Calculated properties

Calculations on tetragonal ordered GeZr0.5Ti0.5O3 [I4mm] with rSCAN yield an E_f of -2.4 eV atom⁻¹.